DFT results

[PBEsol on HSE06 geometries] bixbyite yttrium oxide, pair made of a Ca-for-Y substitution and a Si-for-Y substitution, charge -1, spin 1/2, on the Y site with 6 O at a mean 2.28 Å and the Y site with 6 O at a mean 2.28 Å, about C1 symmetry, nucleus: Y with 6 O at 2.20 to 2.66 Å, with the most spin (remark: hardly checked against measurements for such a metal; this charge is never the stable one; the orbital term is left out, and may be large; the isotropic part lacks core polarization): ⁸⁹Y isotropic hyperfine coupling constant = -78.8 MHz, Y-89 axial HFCC b (A∥ = a_iso + 2b) = -3.66 MHz